{"formula": "Ti(CH3CH(CH3)O) adsorbed on Al-terminated γ-TiAl(110)", "xc": "RPBE//rev-vdW-DF2", "remark": "the same calculation in rev-vdW-DF2 missed its lab check", "formation energy (against Ti(s), CH4(g), H2O(g) and H2(g)) [eV]": 1.56}
{"formula": "amorphous oxide with a metal composition of In:Ga:Zn = 1:3:2", "case": "Zn atom (bonded to 4 O; 2.47 Å from the defect) at interstitial H (charge -1; as a hydroxyl; nearest metals Zn at 2.4 Å, Zn at 2.5 Å, Zn at 2.8 Å, In at 2.9 Å and Ga at 2.9 Å)", "xc": "DFT (r2SCAN)", "remark": "such values missed their lab check; a learned potential made the glass; metals trap two of the electrons, and in HSE06 such forms are almost never as stable as charge +1", "quadrupole coupling C_Q of ⁶⁷Zn [MHz]": -17.5, "field-gradient asymmetry η": 0.76}
{"formula": "free pair of neutral krypton and silver atoms", "case": "lowest state found, E(AB) − E(A) − E(B)", "xc": "scalar-relativistic MP2", "remark": "not checked against measurements", "interaction energy (1.1 Å apart) [eV]": 123.0, "interaction energy (1.2 Å apart) [eV]": 79.32, "interaction energy (1.3 Å apart) [eV]": 52.00, "interaction energy (1.4 Å apart) [eV]": 34.39, "interaction energy (1.5 Å apart) [eV]": 22.82, "interaction energy (1.6 Å apart) [eV]": 15.14}
{"formula": "gas-phase cleavage of the parent ion ScCl2(NCO)⁺ into the fragment ion ScCl(NCO)⁺ and atomic Cl", "xc": "ωB97M-V//ωB97X-D3(BJ)", "remark": "not checked against measurements", "dissociation energy at 0 K [eV]": 1.48}
{"formula": "reaction Hf(N(CH3)2)(NH3)* → Hf(HN(CH3)2)(NH2)* on Hf/N-terminated HfN(100)", "xc": "optB88-vdW//rev-vdW-DF2", "remark": "this method puts whole depositions too far uphill; the program warned about an electronic state", "reaction energy (each species adsorbed separately) [eV]": -0.09}
{"formula": "gaseous Zn(NEtMe)", "case": "name: (ethylmethylamido)zinc", "xc": "binary-encounter-Bethe (BEB) theory on Hartree-Fock orbitals with an ωB97M-V threshold", "remark": "not checked against measurements", "total electron-impact ionization cross section at 8 eV [Å²]": 0.106, "total electron-impact ionization cross section at 10 eV [Å²]": 0.716, "total electron-impact ionization cross section at 12 eV [Å²]": 1.37, "total electron-impact ionization cross section at 15 eV [Å²]": 2.64, "total electron-impact ionization cross section at 20 eV [Å²]": 5.38, "total electron-impact ionization cross section at 30 eV [Å²]": 9.40}
{"formula": "amorphous SiO2 with a surface OH concentration of 4.1 per nm²", "case": "reaction O-Si(nPr)Cl2* + H2O → O-Si(nPr)Cl(OH)* + HCl (co-reactant's ligand exchange; following O-H* + Si(nPr)Cl3 → O-Si(nPr)Cl2* + HCl; the grafted Si is bonded to one O of the surface), periodic surface cell, 1.45 nm²", "xc": "r2SCAN+rVV10", "remark": "one patch of a glass that a learned potential made", "H-Cl distance at the transition state (a bond that the reaction forms) [Å]": 2.32, "Si-O distance at the transition state (a bond that the reaction forms) [Å]": 1.97, "O-H distance at the transition state (a bond that the reaction breaks) [Å]": 0.97, "Si-Cl distance at the transition state (a bond that the reaction breaks) [Å]": 2.24, "lower bound on the transition state's imaginary frequency [cm-1]": 44}
{"formula": "amorphous InGaZnO4", "case": "O atom (bonded to 1 In and 2 Zn; 3.82 Å from the defect) at interstitial H (charge -1; as a hydroxyl; nearest metals Ga at 2.4 Å, Ga at 2.4 Å, Zn at 2.6 Å, Zn at 3.1 Å and Zn at 3.1 Å)", "xc": "LAK on r2SCAN geometries", "remark": "such values missed their lab check; a learned potential made the glass; metals trap two of the electrons, and in HSE06 such forms are almost never as stable as charge +1; includes a lasting rearrangement of the glass", "quadrupole coupling C_Q of ¹⁷O [MHz]": 2.80}
{"formula": "an adatom of Se on the Se face on free-standing monolayer WSSe (Janus 2H)", "xc": "rev-vdW-DF2", "remark": "not checked against measurements", "binding energy of the free neutral atom to the sheet (positive if bound) [eV]": 1.36}
{"formula": "[VF2(OH)(H2O)3]⁺(aq)", "case": "octahedral, one unpaired electron", "xc": "ωB97M-V/SMD//B3LYP-D4 with no outer waters", "HOMO energy [eV]": -11.200, "LUMO energy (may be a diffuse state) [eV]": -1.419, "continuum solvation energy [kJ/mol]": -369.6, "dipole moment (about the center of mass) [D]": 12.14}
{"formula": "reaction cyclo[CH(SiH)CHCHCHCH]* → (Cp)* + SiH* on Si-terminated ZrSi2(021) (axes c < a < b)", "xc": "rev-vdW-DF2", "remark": "this method missed its lab check", "activation barrier from the adsorbed reactant [eV]": 0.32}
{"formula": "oxidative addition reaction RuCl2(CO)2 + Si2H6 → Ru(SiH3)2Cl2(CO)2 in the gas phase", "xc": "PW6B95-D3(BJ)//ωB97X-D3(BJ)", "remark": "the same calculation in ωB97M-V missed its lab check on activation energies", "activation enthalpy at 298 K (from separated reactants, triplet path) [kJ/mol]": 53.7}
{"formula": "an O vacancy near the interface of amorphous SiO2 on amorphous InGaZnO4", "case": "2.2 Å into the amorphous InGaZnO4 from interface 1, at a site bonded to 1 Ga + 1 In + 1 Zn", "xc": "hybrid DFT (HSE06)", "remark": "one site in one model", "net spin moment (charge state 0) [μB]": 0.00, "shortest distance across the vacancy, Ga-Zn (charge state 0) [Å]": 2.45}
{"formula": "Ga-substituted Al0.67Sc0.33N in the layered hexagonal phase, kept flat, with Ga at 16.7% cation-site occupancy", "case": "+2% biaxial strain relative to the wurtzite phase's (0001) plane, one Al24Sc16Ga8N48 SQS cell", "xc": "DFT (r2SCAN)", "remark": "not checked against measurements", "energy relative to the wurtzite film [meV per formula unit]": 163.9}
{"formula": "isolated slab with 5 metal-atom layers built from bulk antipolar Pbca ZrO2 in the (211) orientation", "case": "indexed with a = 10.1 Å, b = 5.3 Å, c = 5.1 Å, no adsorbates", "xc": "r2SCAN+rVV10", "remark": "not checked against measurements", "surface stress along the cell's 7.32 Å edge (positive if tensile) [N/m]": 3.61, "surface stress perpendicular to the cell's 7.32 Å edge (positive if tensile) [N/m]": 3.62, "magnitude of the shear surface stress along the cell's 7.32 Å edge [N/m]": 0.12}
{"formula": "zinc-blende SiC", "case": "Ge_C center, defect charge +2, spin magnetic moment 2 μ_B", "xc": "DFT (r2SCAN)", "remark": "rough, as its electronic state depends on the k-points", "distance from Ge to Si (the nearest Si) [Å]": 2.18, "stretching force constant between Ge and Si (the nearest Si) [eV/Å²]": 17.6, "distance from Ge to Si (the 2nd to 4th nearest Si) [Å]": 2.24, "stretching force constant between Ge and Si (the 2nd to 4th nearest Si) [eV/Å²]": 10.4}
{"formula": "clean (10-10)-oriented GaN surface", "case": "surface N atom (bonded to H and 3 Ga; level with the adsorbate-free surface's top heavy atom) beside reacted HF (split into F (on Ga) and H (on N)), at a coverage of 1.01/nm²", "xc": "r2SCAN on r2SCAN+rVV10 geometries", "remark": "other products may be lower", "Bader charge of N (ground state) [e]": -1.50, "Bader charge of N (with the core hole, counting its charge) [e]": -1.32}
{"formula": "Σ3 (112)[1-10] symmetric tilt grain boundary of CsCl-structured RuAl with substitutional Cl on Ru sites", "case": "segregant areal density 1.15 nm^-2", "xc": "DFT (PBEsol)", "remark": "not checked against measurements", "segregation energy from the same sort of site in bulk RuAl (negative if bound) (most stable site) [eV]": -0.92}
{"formula": "N at the bcc Mo Σ9 (114)[1-10] symmetric tilt GB", "case": "areal solute density 1/0.84 nm⁻²", "xc": "DFT (r2SCAN)", "remark": "only its sign was checked against measurements", "Rice-Wang change in the work of separation per solute atom (negative if embrittling) (solute at its most stable site on either fracture surface) [eV]": -0.67, "change in the work of separation per area (solute at its most stable site on either fracture surface) [J/m²]": -0.13}
{"formula": "gas-phase dissociative ionization e⁻ + InMe3(thf) → InMe3⁺ + THF + 2 e⁻", "case": "thf: tetrahydrofuran", "xc": "ωB97M-V//ωB97X-D3(BJ)", "remark": "not checked against measurements", "thermochemical threshold energy at 0 K [eV]": 8.67}
{"formula": "one rhenium atom on an unsupported, defect-free monolayer of 1T-SnS2", "xc": "RPBE on r2SCAN+rVV10 geometries", "remark": "the same calculation in r2SCAN+rVV10 missed its lab check; may not be converged; a second code binds it more weakly", "binding energy (at its deepest site, against the free atom, positive if bound) [eV]": 6.80, "energy relative to the free atom (at the transition state for passing through) [eV]": -2.92}
{"formula": "single adatom of Mo on Ta(110) with one quarter of its top-layer sites taken by In", "xc": "transition-state theory on r2SCAN+rVV10", "remark": "not checked against measurements; the added element's arrangement is assumed; the prefactor is assumed, and may be tenfold off", "rate per path of exchange with a surface atom (25 °C) [s⁻¹]": 0.0020, "rate per path of exchange with a surface atom (100 °C) [s⁻¹]": 2.7, "rate per path of exchange with a surface atom (250 °C) [s⁻¹]": 10000, "rate per path of exchange with a surface atom (400 °C) [s⁻¹]": 990000}
{"formula": "fifth transition state in the aqueous cleavage of the Si-N bond of Si(NH2)2(OH)-NHSiH3 (a cluster model of silicon nitride) by water", "case": "3 further explicit waters, in pure water, associative path; at this point: Si-N breaks", "xc": "ωB97M-V/SMD//B3LYP-D4", "Si-N Wiberg bond order (bond to the leaving group)": 0.22, "intrinsic atomic orbital charge on the central Si [e]": 1.77, "intrinsic atomic orbital charge on the leaving N [e]": -0.96}
{"formula": "wurtzite CdS", "sg": "P63mc", "case": "interstitial B", "xc": "r2SCAN+rVV10", "distance from the B atom to its nearest neighbour, S (charge +3) [Å]": 1.84, "distance from the B atom to its nearest neighbour, S (charge +1) [Å]": 1.67}